First-principles data

| Crystal | Symmetry | System | Method | Result |
|---|---|---|---|---|
| pekovite (SrSi2B2O8) | - | (001)-oriented surface, terminated by 2 O, with SrB2O beneath | r²SCAN | O surface-atom displacement along the outward normal, referenced to the slab center 0.04 Å |
| Ba6Os2ON6 | R-3 | (01-12) surface, ending in half a plane of O over 2 Ba | r²SCAN | O surface-atom displacement along the outward normal, referenced to the slab center -0.16 Å |
| Ag6GeO4(SO4) | I41/amd | (112) surface, ending in Ag over O | r²SCAN | Ag surface-atom displacement along the outward normal, referenced to the slab center -0.49 Å |
| LaGaOSe2(100) surface | Pca21 | terminated by half a plane of La2Se2, with Se beneath | r²SCAN | La surface-atom displacement along the outward normal, referenced to the slab center -0.49 Å; Se surface-atom displacement along the outward normal, referenced to the slab center 0.18 Å |